DFT results

NbV3O10 in P1 by r2SCAN → me* 1.85 m_e
Sr5SSe4 in I4/mmm by r2SCAN+SOC (remark: doubtful) → me* 0.40 m_e
CaTaNO₂ in I4/mcm by r2SCAN → me* 0.37 m_e
GaS2 in P-1, sheet, 1 layer by r2SCAN+D3(BJ) → me* 0.37 m_e